Crystal & Space group & Theory & Electron band mass [m0] \\
\hline
Ga$_{2}$AlAs$_{2}$P & Cm & optPBE-vdW & 0.07 \\